HSE06 gives Sr$_2$KAsI$_2$ (P$\bar{6}$m2, No. 187) a calculated band gap of 1.49 eV. HSE06 gives CrLaKO$_3$ (C2, No. 5) (biaxially strained by +2.4% in the (001) plane) a calculated band gap of 2.38 eV. r2SCAN gives ordered Hf$_{0.25}$Ti$_{0.75}$N (R$\bar{3}$m, No. 166) a calculated band gap of 0.00 eV. PBEsol gives Ni2NH (P-4m2) (at 16 GPa) a calculated band gap of 0.00 eV.